BaTe6 (P4/mmm) | r2SCAN+rVV10 | formation energy -0.4 eV/atom
L-FMg2N | r2SCAN+rVV10 | formation energy -2.1 eV/atom
F6Na2Pt (P321) | DFT-r2SCAN | formation energy -2.3 eV/atom
CrO4Zn (Cmcm) | DFT-r2SCAN | formation energy -1.8 eV/atom